- CdIn4Sb4S(10-11) surface (space group R3m), top layer In, then S and, on the other side, top layer Sb, then In and Sb: r2SCAN+rVV10 avg. surface energy γ_s 0.63 J/m², azimuthally averaged mean surface stress (tensile > 0) 0.4 N/m
- Zr5AlPb3(0001) surface (space group P63/mcm), top layer Zr2Al, then Zr3Pb3 and, on the other side, top layer Zr3Pb3, then Zr2Al: DFT (r2SCAN) avg. surface energy γ_s 1.59 J/m², azimuthally averaged mean surface stress (tensile > 0) 1.4 N/m
- Mg5Ni3O8 (space group R-3m), (01-12) surface, ending in Mg2Ni2O4 over Mg3NiO4 and, on the other side, ending in Mg3NiO4 over Mg2Ni2O4: r2SCAN+U avg. surface energy γ_s 1.11 J/m², energy of occupied surface states above the valence band maximum 0.18 eV, lowest empty surface level below the bottom of the conduction band 0.72 eV, azimuthally averaged mean surface stress (tensile > 0) 3.5 N/m
- Ir3Si7 (space group Im-3m), (211) surface, ending in 4 Si over 2 Si and, on the other side, ending in 2 Si over Ir3Si3: DFT (r2SCAN) avg. surface energy γ_s 1.49 J/m², azimuthally averaged mean surface stress (tensile > 0) 0.2 N/m
- Ti6Sn2P(0001) surface (space group P-62m), top layer Ti3P, then Ti3Sn2 and, on the other side, top layer Ti3Sn2, then Ti3P: DFT (r2SCAN) avg. surface energy γ_s 2.03 J/m², azimuthally averaged mean surface stress (tensile > 0) 0.6 N/m
- Y5Zr3N8(10-11) surface (space group R-3m), top layer a half layer of Y2Zr2, then 4 N: DFT (r2SCAN) avg. surface energy γ_s 2.69 J/m², azimuthally averaged mean surface stress (tensile > 0) -0.8 N/m
- SrMg2PtAu (space group I4mm), (101) surface, ending in half a plane of Sr over Mg: DFT (r2SCAN) avg. surface energy γ_s 0.94 J/m², azimuthally averaged mean surface stress (tensile > 0) 0.6 N/m
- PaC2 (space group I4/mmm), (101) surface, ending in Pa over C and, on the other side, ending in C over C: DFT (r2SCAN) avg. surface energy γ_s 2.59 J/m², azimuthally averaged mean surface stress (tensile > 0) -1.9 N/m